1. rhombohedral VTa2NbC4 in R3m: HISS density of states within about 0.2 eV of the Fermi energy 0.304 states/eV per atom
2. Nb6Cu7 in R-3m, (10-11) surface, 4.2 Å film: DFT (r2SCAN) density of states within about 0.2 eV of the Fermi energy 0.703 states/eV per atom
3. rhombohedral PtAgBi6 (11-20) surface in R-3, 10.5 Å film: DFT (PBEsol) density of states within about 0.2 eV of the Fermi energy 0.488 states/eV per atom
4. hexagonal Hf3Ir2RhAl3 (10-10) surface in P-62m, 12.4 Å film: DFT (r2SCAN) density of states within about 0.2 eV of the Fermi energy 0.589 states/eV per atom
5. orthorhombic ScAu3 (100) surface in Pmmn, 4.8 Å film: WC density of states within about 0.2 eV of the Fermi energy 0.460 states/eV per atom
6. tetragonal SFMO (100) surface in I4/m, 11.0 Å film: DFT (PBEsol) density of states within about 0.2 eV of the Fermi energy 0.202 states/eV per atom, spin polarization around the Fermi energy -98.50 %, maximum site-projected spin moment 3.350 Bohr magnetons
7. MgPd2 in Pnma, (100) surface, 10.9 Å film: hybrid DFT (HSE06) density of states within about 0.2 eV of the Fermi energy 0.221 states/eV per atom
8. Ba2PtAuAl4 in Amm2, (010) surface, 6.4 Å film: DFT (PBEsol) density of states within about 0.2 eV of the Fermi energy 0.600 states/eV per atom